Computed values

rev-vdW-DF2 run on Magnéli phase tetravanadium heptoxide (remark: open d shells are described poorly without a U) finished: nearest-neighbor O-O distance = 2.551 angstrom, minimum O-V distance = 1.814 angstrom, nearest-neighbor V-V distance = 2.762 angstrom
r²SCAN run on the (100) twin boundary in monoclinic ZrO2 finished: nearest-neighbor O-O distance = 2.54 angstrom, minimum O-Zr distance = 2.05 angstrom, nearest-neighbor Zr-Zr distance = 3.33 angstrom
r²SCAN run on Σ5 (310)[001] symmetric tilt grain boundary in rutile SnO2 finished: nearest-neighbor O-O distance = 2.58 angstrom, minimum O-Sn distance = 1.99 angstrom, nearest-neighbor Sn-Sn distance = 3.20 angstrom
rev-vdW-DF2 run on triclinic WO3 [P-1] (remark: has imaginary modes) finished: nearest-neighbor O-O distance = 2.619 angstrom, minimum O-W distance = 1.771 angstrom